## Ni2ZnB (C2/m)
r²SCAN results
magnitude of the B quadrupole coupling constant: 0.364 MHz
highest B NQR frequency: 0.184 MHz

## monoclinic CsMnO8P2 (C2/m, monoclinic)
r2SCAN+U results
magnitude of the Mn quadrupole coupling constant: 13.2 MHz
highest Mn NQR frequency: 3.49 MHz
EFG tensor eigenvalue Vzz for P: -2.95 ×10²¹ V/m²
P-site field-gradient asymmetry parameter: 0.16

## orthorhombic Ca2LiRh2 (Immm, orthorhombic)
r²SCAN results
magnitude of the Ca quadrupole coupling constant: 2.78 MHz
highest Ca NQR frequency: 0.551 MHz
EFG tensor eigenvalue Vzz for Rh: -0.67 ×10²¹ V/m²
Rh-site field-gradient asymmetry parameter: 0.49

## CaBiO(CO3)F (Pcca)
r²SCAN results
magnitude of the Bi quadrupole coupling constant: 285 MHz
highest Bi NQR frequency: 47.4 MHz
EFG tensor eigenvalue Vzz for C: 4.30 ×10²¹ V/m²
C-site field-gradient asymmetry parameter: 0.24
EFG tensor eigenvalue Vzz for F: 1.18 ×10²¹ V/m²
F-site field-gradient asymmetry parameter: 0.19